First-principles data

DFT-PBEsol predicts that CoFeNi2 [No. 216] has a magnetic moment per atom of 1.4 μB per atom.
DFT (r2SCAN) predicts that MnHfO3 [Pnma] has a magnetic moment per atom of 0.0 μB per atom.
DFT (r2SCAN) predicts that F7K2MgV [No. 74] has a magnetic moment per atom of 0.2 μB per atom.
DFT (LDA) predicts that SSe7VW3 [No. 156] has a magnetic moment per atom of 0.0 μB per atom.